Simulation summary

According to Boltzmann equation in r²SCAN+U, with Zr's mass set to 31, ZrVO₄ (space group P2/c) (temperature: 600, mass of: Zr, mass: 31.0) (remark: without scattering by spins) has a mean lattice thermal conductivity at 600 K by the Boltzmann equation in r2SCAN+U, with one element's mass changed of 5.36 W/(m K), a lattice thermal conductivity in its best direction at 600 K by the Boltzmann equation in r2SCAN+U, with one element's mass changed of 6.41 W/(m K), a lattice thermal conductivity in its worst direction at 600 K by the Boltzmann equation in r2SCAN+U, with one element's mass changed of 4.08 W/(m K), a ratio of the best direction's lattice thermal conductivity to the worst's at 600 K by the Boltzmann equation in r2SCAN+U, with one element's mass changed of 1.57, a mean lattice thermal conductivity with one isotope of each element at 600 K by the Boltzmann equation in r2SCAN+U, with one element's mass changed of 5.36 W/(m K) and a lattice thermal conductivity along a at 600 K by the Boltzmann equation in r2SCAN+U, with one element's mass changed of 5.70 W/(m K).